Calculated properties

| compound | space group | system | method | remark | result |
|---|---|---|---|---|---|
| amorphous mixed oxide of indium, gallium and zinc in the atomic proportions 5:1:3 | - | O atom (bonded to 2 In and 2 Zn at 1.99 to 2.23 Å) (the higher in coupling of 2 such), defect-free, quenched sample 4 | DFT (r2SCAN) | such values missed their lab check; a learned potential made the glass | oxygen-17 quadrupolar coupling C_Q 2.93 MHz; EFG tensor asymmetry 0.39 |
| a-Al₂O₃ slab with 7.2 surface OH per nm² | - | reaction nPrCOOH → C4H7O2* + H* (nPrCOOH = butanoic acid), 1.11 nm² cell | optB88-vdW//r2SCAN+rVV10 | r2SCAN+rVV10 missed its lab check on barriers; one patch of a glass that a learned potential made; the slab has a lower form | activation barrier relative to the adsorbed state 0.03 eV; E_TS − E(separated reactants) -1.53 eV |
| Cl-atom loss on electron ionization of gaseous SiHCl (products: SiH⁺ + Cl + 2 e⁻) | - | - | r2SCAN-D4//ωB97X-D3(BJ) | not checked against measurements | thermodynamic energy threshold E_thr at 0 K 12.61 eV |
| 4H-CSi | - | Au replacing C (AuC), 4H polytype, hexagonal (h) C site, charge +3 | DFT (r2SCAN) | - | smallest eigenvalue of the on-site force-constant matrix of Au 16.7 eV/Å²; on-site force constant of Au along the intermediate principal axis 16.7 eV/Å²; largest eigenvalue of the on-site force-constant matrix of Au 17.0 eV/Å² |
| amorphous SiO2 with one OH group to six Si (modelled as Si36O75H6) | - | one CH4 molecule, at one cell's lowest site, centred 3 Å from the nearest atom of the undisturbed glass, closest contact H to O 2.53 Å, at rest | r2SCAN+rVV10 | the glass is a bond-switching model | maximum guest harmonic frequency in the frozen-host approximation 3180 cm^-1; 2nd highest harmonic normal-mode frequency of the gas species with the glass network fixed 3150 cm^-1; harmonic vibrational frequency of the guest's 3rd highest mode with the glass atoms frozen 3110 cm^-1; ω_harm of the guest (4th highest mode, fixed host) 3010 cm^-1; ω_harm of the guest (5th highest mode, fixed host) 1560 cm^-1; ω_harm of the guest (6th highest mode, fixed host) 1540 cm^-1 |
| AlN (wurtzite), Si content 6.25% of cation sites, compensating cation vacancies 2.08% of cation sites | - | (0001) film at +2% biaxial strain, one quasi-random Al44Si3N48 cell | r2SCAN+rVV10 | - | average Born dynamical charge of Al transverse to the c axis 2.55 e; mean Z*_∥(Al), parallel to c 2.72 e; average Born dynamical charge of Si transverse to the c axis 3.09 e; mean Z*_∥(Si), parallel to c 3.16 e; average Born dynamical charge of N transverse to the c axis -2.53 e; mean Z*_∥(N), parallel to c -2.69 e |
| aqueous [Fe(H₃SiO₄)(H₂O)₅]⁺ ion | - | octahedral, quintet, ligand bound by 1 O, protonated at O ×3; ligand, in any protonation state: silicate | B3LYP-D4/C-PCM with 12 explicit outer waters | - | d_av(Fe–O_ligand) 1.984 Å; mean Fe–O(H2O) bond length 2.226 Å; number of solute–H···OH₂ hydrogen bonds to the outer waters 11; hydrogen-bond number N_HB (donor: outer waters, acceptor: solute) 6 |
| H_O in a-InZnO (In:Zn = 1:5) | - | mean over sites | r2SCAN + transition-state theory | a learned potential made the glass; not checked against measurements; in r2SCAN it would probably ionise first at some sites | order of magnitude (log10) of the per-second rate of the lowest-barrier hop from H on metal to hydroxyl at 100 °C, charge +1 -2.4; order of magnitude (log10) of the per-second rate of the lowest-barrier hop from H on metal to hydroxyl at 250 °C, charge +1 2.1; order of magnitude (log10) of the per-second rate of the lowest-barrier hop from H on metal to hydroxyl at 400 °C, charge +1 4.7 |
| an isolated pair of neutral F and Rb atoms | - | lowest electronic state found, relative to the separate atoms | scalar-relativistic LDA | not checked against measurements | two-body interaction energy at 0.45 Å separation 932.5 eV; two-body interaction energy at 0.5 Å separation 694.6 eV; two-body interaction energy at 0.6 Å separation 404.6 eV; two-body interaction energy at 0.7 Å separation 236.7 eV; two-body interaction energy at 0.8 Å separation 137.4 eV; two-body interaction energy at 0.9 Å separation 80.35 eV |
| pristine Ru(0001) | - | surface Ru atom (bonded to 9 Ru, and to C of the adsorbate; level with the adsorbate-free surface's top heavy atom) beside intact adsorbed 3-hexyne, coverage 0.99 per nm² | PBEsol ΔSCF on r2SCAN+rVV10 geometries | its lab check passed, but had no case like this | Ru 3d5/2 binding energy (referenced to the Fermi level, calibrated to one measured line) 279.78 eV; Ru 3d5/2 BE shift from the substrate signal -0.21 eV |
| MoSi₂ | I4/mmm | platinum impurity atoms dissolved, rich limits set by the pure elements or spontaneous vacancies, ignoring other compounds | optB86b-vdW on r2SCAN geometries | not checked against measurements; may not be converged with the cell's size; this route is in doubt | equilibrium interstitial diffusion activation energy Q in the Mo-rich limit, measured from its lowest-energy site 5.35 eV; equilibrium interstitial diffusion activation energy Q in the Si-rich limit, measured from its lowest-energy site 6.19 eV |
| InGaZnO₄ with an amorphous structure | - | Ga atom (bonded to 5 O; 2.81 Å from the defect) at an O vacancy (charge 0; the missing O was bonded to 1 In, 1 Ga and 1 Zn; nearest metals Ga at 1.8 Å, In at 2.1 Å, Zn at 2.4 Å, Ga at 2.8 Å and Ga at 3.2 Å) | LAK on r2SCAN geometries | such values missed their lab check; a learned potential made the glass; it may ionize in a larger cell | C_Q(⁷¹Ga) 19.4 MHz |
| the reaction Ta(CH3)3Cl2* + AlH(CH3)2* → Ta(CH3)3Cl* + AlH(CH3)2Cl* on Al-terminated Al3Ta(110) | - | - | rev-vdW-DF2 | this method missed its lab check; an adsorbed state has a lower form, perhaps behind a barrier; DFT didn't follow the whole path | E_act vs. separately adsorbed reactants 0.62 eV |
| low-cristobalite SiO₂ (101) facet terminated by single silanols at 4.9/nm² | - | surface O atom (bonded to H and Si, and to Si of the adsorbate; donating an H bond to O; level with the adsorbate-free surface's top heavy atom) beside intact adsorbed SiF2, coverage 0.61 per nm² | r2SCAN on r2SCAN+rVV10 geometries | at best metastable, as a reacted form is lower | ground-state QTAIM charge of O -1.52 e; final-state Bader charge of O, including the core-hole charge -0.93 e |
| amorphous In-Ga-Zn oxide (In:Ga:Zn = 2:1:1) | - | O atom (bonded to 1 In, 1 Ga and 1 Zn; 2.76 Å from the defect) at interstitial H (charge -1; as H on metal; nearest metals Ga at 1.8 Å, In at 2.0 Å, Zn at 2.5 Å, In at 3.1 Å and Ga at 3.2 Å) | HSE06 on r2SCAN geometries | such values missed their lab check; a learned potential made the glass; usually not the lowest form at this charge | oxygen-17 quadrupolar coupling C_Q 4.30 MHz |
| NH₂/NH-terminated β-Si₃N₄(0001) with 6.0 NH₂ nm⁻² and 6.0 NH nm⁻² | - | I atom (no bond to the surface; accepting 3 H bonds from N) of reacted HI (split into I (with no bond to the surface) and H (on N)), coverage 0.67 per nm² | HSE06 ΔSCF on r2SCAN+rVV10 geometries | not checked against measurements; other products may be lower | I 3d5/2 BE shift (reference: I attached to H in HI vapor) -5.80 eV |
| LiF(100) surface | - | reaction Li* + F* + NH3(g) → Li vacancy + LiF(NH3)(g) at a top Li atom (originally bonded to 5 F), 1.18 nm² cell | r2SCAN+rVV10 | not checked against measurements | overall ΔE per removed atom 3.33 eV |
| zinc-blende GaP | F-43m | B replacing Ga (BGa), neutral, 1e20 defects/cm³, 300 K, relaxation-time approximation | r2SCAN + T-matrix and Boltzmann transport | this method missed its lab check | phonon frequency at 50% thermal conductivity accumulation 1.8 THz; phonon mean free path at 50% cumulative thermal conductivity 650 nm |
| nitrogen-on-oxygen substitutional defect in amorphous indium-gallium-zinc oxide (In:Ga:Zn molar ratio of 3:1:1) | - | at an O site originally bonded to Ga at 1.87 Å, In at 2.18 Å, In at 2.25 Å, In at 2.30 Å | DFT (r2SCAN) | a learned potential made the glass; not checked against measurements, and a related check on crystals missed; the RPA puts such levels lower in energy; one site in one model | E_c − ε(1+/1−) 0.83 eV |
| surface reaction CH₃C(O)CHCHCHCHCH(ads) + O(ads) → CH₂C(O)CHCHCHCHCH(ads) + OH(ads) on Mo(110) | - | - | RPBE//rev-vdW-DF2 | the barrier may be too low, as DFT didn't follow the whole path | E_act vs. separately adsorbed reactants 1.48 eV |
| adlayer of IrCp on Ir(211) | - | 1.82 nm² cell | r2SCAN+rVV10//rev-vdW-DF2 | not checked against measurements | E_f per adsorbate at 0.5 nm⁻² (average, referenced to Ir(s), CH₄(g) and H₂(g)) 4.14 eV; E_f per adsorbate at 1.1 nm⁻² (average, referenced to Ir(s), CH₄(g) and H₂(g)) 4.18 eV; E_f per adsorbate at 1.6 nm⁻² (average, referenced to Ir(s), CH₄(g) and H₂(g)) 4.27 eV; E_f per adsorbate at 2.2 nm⁻² (average, referenced to Ir(s), CH₄(g) and H₂(g)) 4.31 eV; E_f per adsorbate at 2.7 nm⁻² (average, referenced to Ir(s), CH₄(g) and H₂(g)) 4.51 eV; E_f per adsorbate at 3.3 nm⁻² (average, referenced to Ir(s), CH₄(g) and H₂(g)) 4.72 eV |
| M-phase (P21/c) ZrO₂ (100) film with 8 layers of metal ions and vacuum on both sides | - | bare | one-shot HSE06 on r2SCAN+rVV10 orbitals and geometries | not checked against measurements; the k-mesh can miss a band edge | ionisation energy I (mean of top and bottom faces) 8.26 eV; electron affinity referenced to the mean vacuum level of the two surfaces 3.15 eV; calculated electronic band gap (counting any surface states) 5.11 eV |
| vapor-phase ligand metathesis of SiF₄ with AlH₃ giving SiHF₃ and AlH₂F | - | - | PBE0-D3(BJ)//ωB97X-D3(BJ) | not checked against measurements | H(products) − H(reactants) at 298 K -44.4 kJ mol⁻¹ |
| the gas-phase reaction Y(EtCp)3 + HF → Y(EtCp)2F + EtCpH | - | - | ωB97M-V//PBE0-D3(BJ) | not checked against measurements | molar enthalpy of reaction, Δ_rH_m, at 298 K -47.4 kJ mol⁻¹; G(products) − G(reactants) at 298 K and 1 bar -64 kJ mol⁻¹; G(products) − G(reactants) at 500 K and 1 bar -75 kJ mol⁻¹; G(products) − G(reactants) at 700 K and 1 bar -86 kJ mol⁻¹ |